Calculated properties

formula & space group & case & functional & remark & result \\
\hline
La3Ni2As2N3 & I4/mmm & (101) surface, ending in La over N and La and, on the other side, ending in Ni over As & DFT-r2SCAN & - & mean specific surface energy 1.25 J m-2; azimuthally averaged mean surface stress (tensile > 0) -0.1 N/m \\
Sc$_6$Ir$_7$Al$_{16}$ (110) & No. 225 & terminated by a half-occupied layer of Al over 2 Sc and, on the other side, terminated by a half-occupied layer of Al over Sc$_2$Ir$_3$Al$_8$ & DFT-r2SCAN & - & mean specific surface energy 1.82 J m-2; azimuthally averaged mean surface stress (tensile > 0) 2.1 N/m \\
SrCuTeF & No. 129 & missing Te atom & r2SCAN with HSE06 band edges & further charges may be stable & FWHM at 300 K of the luminescence from hole capture by a centre of charge -1 0.39 eV \\
C$_8$H$_8$DyNO$_9$ (110) & No. 2 & terminated by O over 3 H & r2SCAN+rVV10 & - & surface formation energy 0.26 J m-2 \\
BaCuO$_2$(O$_2$) & No. 2 & (001) facet, terminated by O over BaO & DFT-r2SCAN & - & site-projected magnetic moment of the outermost O atoms 0.36 Bohr magnetons \\
Ti$_4$GeSi$_7$ & No. 24 & migration of the Si vacancy, path: the easiest & r2SCAN on a learned potential's paths & - & migration barrier E$_m$ 0.35 eV \\
NdPt5 & P6/mmm & (10-10) surface, ending in Pt over 2 Pt & DFT-r2SCAN & - & workfunction 5.48 eV \\
RbInS$_2$ (111) & No. 15 & terminated by In over 2 Rb, from the bulk band edges & DFT-HSE06 & - & E$_{vac}$ − E$_{VBM}$ 5.33 eV \\